Simulation summary

- gamma′-Fe<sub>4</sub>C, FM: DFT (PBE) density of states within about 0.4 eV of the Fermi level 0.980 states/eV per atom, spin polarisation near the Fermi level -51.16 %, largest spin moment on one atom 3.038 μB